First-principles data

At the r2SCAN meta-GGA level, Ag6ZnSi (space group Pmm2) (+2.25% biaxial strain in the (001) plane) shows a cell volume per atom of 17.0 Å³ per atom.

At the GGA-PBEsol level, KLiMn3O6 (space group C2) (at 12 GPa) shows a cell volume per atom of 10.3 Å³ per atom.

At the DFT-LDA level, GaCe3 (space group Pm-3m) shows a cell volume per atom of 22.4 Å³ per atom.

According to GFN1-xTB (tight binding), Mo2WNbS8 (space group Pmm2) (P = 1.5 GPa) has a cell volume per atom of 16.7 Å³ per atom.